{"formula": "AlIn3Se4", "sg": "Cm", "xc": "LDA", "volume [Å³ per atom]": 27.5}
{"formula": "BiRhBr₆", "sg": "C2", "xc": "TM", "remark": "doubtful", "hole mass (harmonic mean over directions) [m_e]": 2.396}
{"formula": "Co2Pt", "sg": "I4/mmm", "case": "(110) surface, 3.7 Å film", "xc": "BEEF-vdW", "remark": "doubtful: it includes the strain energy of another functional's geometry", "surface energy [J/m²]": 2.13}
{"formula": "ordered Ta₀.₅Nb₀.₅NiPt", "sg": "Pmm2", "xc": "PBEsol", "formation energy [eV per atom]": -0.52}
{"formula": "LaCuO₃", "sg": "Pbcm", "xc": "r2SCAN+D3(BJ)", "formation energy [eV per atom]": -2.26}
{"formula": "HfNb₂Si₂C₅", "sg": "Cm", "xc": "SCAN+rVV10", "density of states within about 0.4 eV of the Fermi level [states/eV per atom]": 0.312}
{"formula": "Y₃NiTe", "sg": "P2₁/m", "xc": "r2SCAN", "mean distance from Ni to its 2 nearest neighbours [Å]": 2.509}
{"formula": "BaPdTe", "case": "(110)-oriented film, ~11 Å thick, indexed on the ordered crystal's axes, outermost Ba replaced by Ca", "xc": "PBEsol", "calculated band gap [eV]": 0.64}
{"formula": "LaRhPF(100) surface", "sg": "P4/nmm", "case": "d_slab = 7.8 Å", "xc": "r2SCAN", "work function [eV]": 3.51}
{"formula": "Pb₇Se₆Te", "sg": "R3̄m", "case": "neutral V_Pb (site 3 of 4), 42-atom supercell, elemental reference states", "xc": "r2SCAN+rVV10", "formation energy [eV]": 2.48}
{"formula": "ordered Hf₃Te₀.₇₅S₀.₂₅", "sg": "P1", "xc": "HSE06", "volume [Å³ per atom]": 21.3}
{"formula": "TiMoC", "sg": "R3m", "xc": "r2SCAN", "volume [Å³ per atom]": 12.7}
{"formula": "Ta2CrFeRu2", "sg": "C2/m", "xc": "SevenNet-l3i5 (machine-learned potential)", "formation energy [eV per atom]": -0.20}
{"formula": "Fe2Ge", "sg": "P-62m", "case": "(10-10) surface, 5.7 Å film", "xc": "PBEsol", "calculated band gap [eV]": 0.00}
{"formula": "Ba₃CrN₃(0001) surface", "sg": "P6₃/m", "case": "d_slab = 10.8 Å", "xc": "WC", "remark": "doubtful: it includes the strain energy of another functional's geometry", "surface energy [J/m²]": 0.67}
{"formula": "NbCoB₂(010) surface", "sg": "Pnma", "case": "d_slab = 4.7 Å", "xc": "PBEsol", "work function [eV]": 4.62}
{"formula": "Ti₃Nb₂Ru₅(101) surface", "sg": "P4/mmm", "case": "d_slab = 12.0 Å", "xc": "HISS", "density of states within about 0.2 eV of the Fermi level [states/eV per atom]": 0.213}
{"formula": "Zr₄RuRh(101) surface", "sg": "P4/mmm", "case": "d_slab = 6.2 Å", "xc": "optB88-vdW", "work function [eV]": 3.19}
{"formula": "HfTiTe₃", "sg": "P2₁/m", "xc": "PET-OMat-S (machine-learned potential)", "elastic Debye temperature [K]": 214.9}
{"formula": "ordered Si₀.₇₅Ge₀.₂₅SSe", "sg": "P1", "xc": "LDA", "mean electron effective mass [electron masses]": 1.11}
{"formula": "VTaCSe₂", "sg": "P3m1", "case": "isolated sheet, 1-layer slab", "xc": "LDA", "remark": "doubtful", "work function [eV]": 5.07}
{"formula": "BaSrPtO₃(100) surface", "sg": "C2/m", "case": "d_slab = 12.9 Å", "xc": "AM05", "ionization potential [eV]": 1.60}
{"formula": "ScZr₂Ni₂(100) surface", "sg": "P4/mbm", "case": "d_slab = 3.6 Å", "xc": "HSE12s", "density of states within about 0.2 eV of the Fermi level [states/eV per atom]": 0.885}
{"formula": "WSb₂S(110) surface", "sg": "C2/m", "case": "d_slab = 15.6 Å", "xc": "r2SCAN", "work function [eV]": 4.51}
{"formula": "LaCu₂InO₄", "sg": "P3̄m1", "case": "neutral Cu_La, simulation box of 32 atoms", "xc": "HSE06", "calculated widest gap near the Fermi level [eV]": 1.197, "calculated gap between filled and empty levels [eV]": 1.197, "net spin moment of the cell [μB]": 2, "largest spin moment on one atom [μB]": 0.941}
{"formula": "ZrCoSi(100) surface", "sg": "Pnma", "case": "d_slab = 12.8 Å", "xc": "PBEsol", "density of states within about 0.2 eV of the Fermi level [states/eV per atom]": 0.779}
{"formula": "HgC4N2H4Br2", "sg": "C2/m", "case": "(100) surface, 11.9 Å film", "xc": "PBEsol", "ionization potential [eV]": 5.84}
{"formula": "Sr₂Ir₃PtGa₄", "sg": "P4̄m2", "case": "Si_Ga (site 1 of 3), 1/16 substitution", "xc": "optB88-vdW", "remark": "doubtful: it includes the strain energy of another functional's geometry", "substitution energy [eV]": -0.35}
{"formula": "Ca₂Pt₄GaSi₃", "sg": "P4̄m2", "case": "neutral Pt_Si (5-fold site), simulation box of 40 atoms", "xc": "PBEsol", "density of states within about 0.4 eV of the Fermi level [states/eV per atom]": 0.487}
{"formula": "Y₈FeGa₂(110) surface", "sg": "C2/m", "case": "d_slab = 9.5 Å", "xc": "MACE-MPA-0 (machine-learned potential)", "surface energy [J/m²]": 0.91}
{"formula": "ZrV2N", "sg": "P4/nmm", "xc": "PBEsol+DMFT", "largest lasting moment of a d shell in the paramagnet [μB]": 0.427, "largest instantaneous moment of a d shell [μB]": 1.933, "mass enhancement of the quasiparticles": 1.356}
{"formula": "ScIr2In", "sg": "P4/mmm", "case": "neutral Ir vacancy, 32-atom cell", "xc": "AM05", "density of states within about 0.4 eV of the Fermi level [states/eV per atom]": 0.300}